Compound, Functional, Remark, "E_th (thermochemical, 0 K) [eV]"
the gas-phase dissociative electron attachment e⁻ + ZnH(OH) → Zn(OH)⁻ + H, B2GP-PLYP-D3(BJ)//ωB97X-D3(BJ), not checked against measurements, 1.86
dissociative electron capture by gaseous Mo(C2H4)(CO)2 to form the Mo(C2H4)(CO)⁻ anion and neutral CO, r2SCAN-D4//ωB97X-D3(BJ), not checked against measurements; a ground state's spin is unsure, 1.43